Simulation summary

| formula | space group | case | theory | remark | formation enthalpy [eV/atom] | experiment |
|---|---|---|---|---|---|---|
| HfZr$_{2}$Ta$_{2}$N$_{5}$ | R$\bar{3}$m, rhombohedral | - | PBEsol | - | -1.63 | - |
| YLuO$_{3}$ | Pm$\bar{3}$m, cubic | - | TPSS | - | -2.90 | - |
| zinc-blende SiGe | - | - | optB88-vdW | - | 0.03 | - |
| La$_{2}$AsO$_{2}$ | I4/mmm, tetragonal | - | r²SCAN+rVV10 | doubtful: it includes the strain energy of another functional's geometry | -2.99 | - |
| Li2SnTeO6 | R3 | - | SevenNet-l3i5 (machine-learned potential) | - | -1.55 | - |
| GaCN$_{2}$ | P6$_{3}$/mmc, hexagonal | - | rev-vdW-DF2 | doubtful: it includes the strain energy of another functional's geometry | 0.10 | - |
| MnFeCo$_{3}$Ni$_{3}$ | R$\bar{3}$m, rhombohedral | - | SevenNet-0 (machine-learned potential) | - | -0.02 | - |
| LiCu7O4 | C2/m | - | PBEsol | - | -0.56 | - |
| PbSnSe$_{2}$Te | R3m, rhombohedral | - | LDA | doubtful: it includes the strain energy of another functional's geometry | -0.29 | - |
| In$_{4}$AlGaTe$_{6}$ | - | two-dimensional structure | PBE | doubtful: it includes the strain energy of another functional's geometry | -0.34 | - |
| ScGaN$_{2}$ | R$\bar{3}$m, rhombohedral | - | PBE | - | -0.90 | - |
| KLaIrO4 | I4mm | - | r2SCAN | doubtful: it includes the strain energy of another functional's geometry | -2.06 | - |
| CdSnP$_{2}$ chalcopyrite | - | - | PBEsol | - | -0.09 | formation enthalpy -89.8 kJ/mol |
| Pb$_{4}$C$_{3}$Ge | P3m1, trigonal | - | LDA | doubtful: it includes the strain energy of another functional's geometry | 1.30 | - |
| cubic perovskite KCrF$_{3}$ | - | - | PBEsol | - | -2.46 | - |
| Pt$_{4}$Zn$_{3}$Ge$_{3}$ | P2/m, monoclinic | - | PBE | - | -0.39 | - |